{"formula": "Al2NiTi", "sg": "No. 156", "xc": "DFT (PBEsol)", "remark": "without LO-TO splitting", "highest zone-center phonon [cm-1]": 337}
{"formula": "Sn2Sc8SeS5", "sg": "No. 71", "xc": "HISS", "volume [Å³/atom]": 19.8}
{"formula": "Pd2PtFe", "sg": "No. 123", "case": "neutral missing platinum atom, 32-atom simulation cell, with respect to the elemental phases", "xc": "r2SCAN meta-GGA", "formation energy [eV]": 1.77}
{"formula": "ZnAgPtSc(110) slab", "sg": "No. 216", "case": "slab thickness = 11.3 Å", "xc": "r2SCAN meta-GGA", "surface energy [J/m2]": 1.13}
{"formula": "GaZnBa(010) slab", "sg": "No. 62", "case": "slab thickness = 9.7 Å", "xc": "DFT (PBEsol)", "calculated band gap [eV]": 0.00}
{"formula": "Hf2CN(100) slab", "sg": "No. 129", "case": "slab thickness = 9.7 Å", "xc": "HSE06 hybrid DFT", "density of states within about 0.2 eV of the Fermi level [states/eV per atom]": 0.299}
{"formula": "Al4Y5La", "sg": "No. 123", "case": "neutral missing lanthanum atom, 40-atom simulation cell, with respect to the elemental phases", "xc": "r2SCAN meta-GGA", "remark": "doubtful", "formation energy [eV]": 1.54}
{"formula": "Hf2Zr2S7Se", "sg": "P3m1", "case": "P substituting for S (site 1 of 7), 1 in 28", "xc": "r2SCAN+D3(BJ)-ATM", "largest spin moment on one atom [μB]": 0.330}
{"formula": "ThCr2Si2-type LaCo2P2", "sg": "I4/mmm", "case": "(101) surface, 10.6 Å film", "xc": "DFT (PBEsol)", "magnetic moment [μB/atom]": 0.00}
{"formula": "Pt2YGe2", "sg": "No. 129", "xc": "DFT (PBEsol)", "volume [Å³/atom]": 18.1}
{"formula": "Cu6InSn", "sg": "P-6m2", "case": "(11-20) surface, 5.4 Å film", "xc": "HSE06 hybrid DFT", "density of states within about 0.2 eV of the Fermi level [states/eV per atom]": 0.262}
{"formula": "TiHfGe2O8", "sg": "No. 8", "xc": "HSE06 hybrid DFT", "calculated widest gap near the Fermi level [eV]": 4.602, "calculated gap between filled and empty levels [eV]": 4.602}